Calculated properties

Hf4GeAs3 [P-3m1] by DFT-r2SCAN → n(Hf 5d) per atom summed over filled states 3.0, barycentre of the filled part of the Hf 5d band referenced to the Fermi energy -3.18 eV, n(Ge 4s) per atom summed over filled states 1.3, barycentre of the filled part of the Ge 4s band referenced to the Fermi energy -9.26 eV, n(Ge 4p) per atom summed over filled states 3.1, barycentre of the filled part of the Ge 4p band referenced to the Fermi energy -2.93 eV
vanadium manganese iron silicide VMnFe4Si2 [R-3m] by DFT-r2SCAN → n(V 3d) per atom summed over filled states 3.9, barycentre of the filled part of the V 3d band referenced to the Fermi energy -3.27 eV, n(Mn 3d) per atom summed over filled states 5.7, barycentre of the filled part of the Mn 3d band referenced to the Fermi energy -2.77 eV, n(Fe 3d) per atom summed over filled states 7.1, barycentre of the filled part of the Fe 3d band referenced to the Fermi energy -2.30 eV
scandium zinc silicide Sc6Zn23Si [Fm-3m] by DFT-r2SCAN → n(Sc 3d) per atom summed over filled states 2.3, barycentre of the filled part of the Sc 3d band referenced to the Fermi energy -1.73 eV, n(Zn 3d) per atom summed over filled states 10, barycentre of the filled part of the Zn 3d band referenced to the Fermi energy -7.71 eV, n(Si 3p) per atom summed over filled states 3.4, barycentre of the filled part of the Si 3p band referenced to the Fermi energy -2.23 eV
gadolinium molybdenum oxide Gd2Mo3O12 [Pba2] by DFT-r2SCAN → n(O 2p) per atom summed over filled states 4.7, oxygen 2p band centre (filled states only, valence band top at zero) -1.84 eV